Calculated properties

formula	symmetry	system	theory	remark	result
Pb2CdS2Se	P1, #1	substitutional Te impurity at the Se site (Te_Se), substituted fraction x = 1/5	hybrid DFT (HSE06)	-	computed widest gap near the Fermi level 1.528 eV; computed gap between filled and empty levels 1.528 eV
zirconium titanate	P2/c, #13	-	DFT (PBEsol)	-	volume 10.4 Å³ per atom
Pb4SnS3Se2	Cm, #8	substitutional Bi impurity at the Se site (Bi_Se) (next to 6 Pb), substituted fraction x = 1/6	DFT (r2SCAN)	-	lattice constant a 14.12 Å; lattice constant b 4.302 Å; lattice constant c 10.55 Å; mean distance from the doped site to its 6 nearest neighbours 3.141 Å; change in volume per atom 0.896 %
In2Ga5P3Sb4	Cm, #8	substitutional Te impurity at the P site (Te_P) (next to 4 In), substituted fraction x = 1/9	r2SCAN+D4	doubtful	substitution energy 0.63 eV
Ti3MnFe2	P4/mmm, #123	substitutional Mg impurity at the Mn site (Mg_Mn), substituted fraction x = 1/4	DFT (r2SCAN)	doubtful	density of states within about 0.4 eV of the Fermi level 0.830 states/eV per atom; spin polarisation near the Fermi level -27.05 %; net spin moment of the cell 7.487 μB; largest spin moment on one atom 3.200 μB
In7P3As4	R3m	neutral In vacancy (site 2 of 7), 42-atom cell, from the pure elements	DFT (PBEsol)	-	formation energy 3.38 eV
(110) MgNiN surface	P4/mmm, #123	t_film = 11.0 Å	hybrid DFT (HSE06)	doubtful	work function 4.07 eV
Cu2HgSnTe4	I-42m	-	vdW-DF-C09	-	computed gap between filled and empty levels 0.000 eV
TiSiO4	P-421m	-	GW (G0W0@r2SCAN)	-	computed band gap 3.57 eV
(101) Sc8InS4 surface	I4/m, #87	t_film = 6.9 Å	DFT (PBEsol)	-	density of states within about 0.2 eV of the Fermi level 0.880 states/eV per atom
Ba2SnBi2	C2/m, #12	-	DFT (r2SCAN)	-	density 6.724 g/cm³; mean distance to the nearest neighbour 3.191 Å; lattice constant a 13.37 Å; lattice constant b 4.816 Å; lattice constant c 13.52 Å; β of the conventional cell 112.9 °
Sn4S3Se2Te3	P3m1, #156	-	OFR2	-	density of states within about 0.4 eV of the Fermi level 0.258 states/eV per atom
RhAgTe4	P2/m, #10	substitutional Cu impurity at the Ag site (Cu_Ag), substituted fraction x = 1/4	DFT (LDA)	-	density of states within about 0.4 eV of the Fermi level 0.387 states/eV per atom
BaMgH4	Cmcm	(110) surface, 7.9 Å film	MS-B86bl	doubtful: it includes the strain energy of another functional's geometry	surface energy 0.46 J/m²
Hf2WTiC4	R3m, #160	substitutional P impurity at the C site (P_C) (next to 3 Hf and 3 W), substituted fraction x = 1/16	hybrid DFT (HSE06)	-	density of states within about 0.4 eV of the Fermi level 0.143 states/eV per atom
Ru4Rh3	P63/m	neutral Rh-on-Ru antisite (next to 5 Rh and 7 Ru), 28-atom cell, Ru-rich	DFT (r2SCAN)	-	formation energy 0.10 eV